MgZn2S3 (Cm), Cd substituting for Zn, 1 in 10 | PBEsol (remark: doubtful: it relaxed to a cell whose proportions differ from the given one's by over 8%) | substitutional energy: 0.43 eV
SrZn2 (P6_3/mmc, No. 194) | MACE-MPA-0 (machine-learned potential) | ΔEf: -0.20 eV/atom
Ti6Ga2P (P-62m), Hf substituting for Ti (12-fold site), 1 in 18 | MACE-MPA-0 (machine-learned potential) | substitutional energy: 0.36 eV
In2Ga2N3As (Cm, No. 8) | HSE06 | D(E) averaged from about 0.4 eV below to about 0.4 eV above EF: 0.083 states/eV per atom
D022 VPd3 (I4/mmm, No. 139), tantalum-on-vanadium substitution (Ta_V), 1/8 substitution | r²SCAN | unit-cell parameter a: 3.868 angstrom | c: 7.799 angstrom | doped-site bond distance d_avg, averaged over the 12 nearest neighbours: 2.748 angstrom | atomic volume change ΔΩ/Ω0: 1.035 %
Zr2TiSnS2Se6 (P1, No. 1) | rVV10 | ρ: 4.879 g/cm^3 | average nearest-neighbour interatomic distance: 2.574 angstrom | unit-cell parameter a: 7.134 angstrom | cell parameter along the b axis: 7.186 angstrom | c: 7.538 angstrom | Sn–neighbour distance averaged over the 6 closest atoms: 2.758 angstrom
ordered In0.8Ga0.2As0.6Sb0.4 (R3m, No. 160), (11-20)-oriented surface, 4.4 Å thin film | LDA | theoretical bandgap energy: 1.31 eV
BaCuSnSb (P2_1/m, No. 11), neutral native copper interstitial (Cu_i), relative to the pure elements, supercell of 32 atoms | HSE06 (remark: doubtful: it includes the strain energy of another functional's geometry) | defect formation enthalpy ΔHf: 0.84 eV
V3Cr (P4/mmm, No. 123), manganese-on-chromium substitution (Mn_Cr), 1/8 substitution | MS-B86bl (remark: doubtful: it includes the strain energy of another functional's geometry) | substitutional energy: -0.66 eV
hR24-tungsten triboride | PBEsol | ΔEf: -0.33 eV/atom
Y2Pt3Al (P6_3/mmc, No. 194), germanium-on-aluminum substitution (GeAl), doped with 25% germanium | PBEsol | D(E) averaged from about 0.4 eV below to about 0.4 eV above EF: 0.474 states/eV per atom
NbIr3 (P6_3/mmc, No. 194) | LDA | D(E) averaged from about 0.2 eV below to about 0.2 eV above EF: 0.386 states/eV per atom